Computed values

Compound, Space group, Method, Volume per atom [Å3/atom]
tetragonal TiNb₄S₄, "I4/m, No. 87", r2SCAN meta-GGA, 17.1